Simulation summary

DFT (PBEsol) run on intermetallic ScNb2Al4 (space group I4/mmm, #139) finished: electronic density of states near the Fermi level (within about 0.2 eV) = 0.476 states/eV per atom
BLYP run on intermetallic AuIn2SnBi (space group P3m1, #156), +3% equibiaxial strain in (0001), other strain components zero finished: electronic density of states near the Fermi level (within about 0.2 eV) = 0.453 states/eV per atom, strain energy = 6.595 meV atom⁻¹, mean biaxial stress (tension positive) = 1.075 GPa
HSE12s run on intermetallic Au2GaSn2 (space group Cmc2_1, #36), under uniaxial strain of +2.4% in the [010] direction, other dimensions fixed finished: electronic density of states near the Fermi level (within about 0.2 eV) = 0.224 states/eV per atom, strain energy = 4.752 meV atom⁻¹, uniaxial tensile stress (negative in compression) = 2.587 GPa
TPSS run on intermetallic TaNbIr6 (space group P-6m2, #187), +4.5% biaxial strain parallel to (0001) finished: electronic density of states near the Fermi level (within about 0.2 eV) = 0.464 states/eV per atom
optB88-vdW run on tantalum titanium selenide TaTi2Se6 (space group C2/m, #12), -3.6% equibiaxial strain in (001), other strain components zero finished: electronic density of states near the Fermi level (within about 0.2 eV) = 0.410 states/eV per atom
DFT (r2SCAN) run on intermetallic Sc5Cu4Al (space group P4/mmm, #123), [100] axis strained uniaxially by +1.5% finished: electronic density of states near the Fermi level (within about 0.2 eV) = 0.656 states/eV per atom, strain energy = 0.940 meV atom⁻¹, uniaxial tensile stress (negative in compression) = 1.163 GPa
r2SCAN+D3(BJ) run on vanadium(IV) telluride (space group R3m, #160), under 1.5 GPa finished: electronic density of states near the Fermi level (within about 0.2 eV) = 0.307 states/eV per atom, mean Fermi speed = 2.088 10⁵ m/s, spin polarisation near the Fermi level = 50.86 %, max. atomic spin moment ms = 1.179 μ_B
GAM run on Au4GeSb3 (space group Pm-3m, #221) finished: electronic density of states near the Fermi level (within about 0.2 eV) = 0.506 states/eV per atom
hybrid DFT (HSE06) run on VMo6Cr (space group Cmmm) finished: electronic density of states near the Fermi level (within about 0.2 eV) = 0.482 states/eV per atom, VRH shear modulus G = 122.8 GPa, Hill Young's modulus EH = 320.9 GPa, Poisson's ratio (Voigt–Reuss–Hill average) = 0.307, vL (polycrystal) = 6.758 km s⁻¹, vt (polycrystal) = 3.569 km s⁻¹
DFT (PBEsol) run on In2SnGeS4 (space group P2/m, #10) finished: electronic density of states near the Fermi level (within about 0.2 eV) = 0.413 states/eV per atom
HSE12s run on intermetallic IrSn2 (space group Fm-3m, #225), -1.5% biaxial strain parallel to (110) finished: electronic density of states near the Fermi level (within about 0.2 eV) = 0.341 states/eV per atom, mean Fermi speed = 8.847 10⁵ m/s
MS-B86bl run on intermetallic Np2Pd2In (space group P4/mbm, #127) (remark: not the ground state) finished: electronic density of states near the Fermi level (within about 0.2 eV) = 1.904 states/eV per atom, spin polarisation near the Fermi level = 73.01 %, max. atomic spin moment ms = 3.644 μ_B